Calculated properties

Compound; Symmetry; Method; Elastic tensor component C13 [GPa]; Elastic tensor component C33 [GPa]; Elastic tensor component C44 [GPa]; Poisson's ratio from the Hill-averaged bulk and shear moduli; vL (polycrystal) [km s⁻¹]; S-wave velocity of the polycrystalline material [km s⁻¹]
TaTiC2; P4/mmm; optB88-vdW; 125.4; 628.3; 191.0; 0.205; 7.676; 4.673